Ba1 Cu3 Li6 in P6/mmm by DFT (r2SCAN) => density 2.82 g/cm³, cohesive energy 2.34 eV per atom, N(EF) 0.439 per eV per atom
IrB (iridium monoboride) in Cmcm by DFT (r2SCAN) => magnetization M 0.00 Bohr magnetons per atom
Hg2SO4 (mercury(I) sulfate) in C2/c by r²SCAN+D4 => density 6.77 g/cm³
kyawthuite (bismuth antimonate) by DFT (r2SCAN) => CBM effective mass 0.76 m₀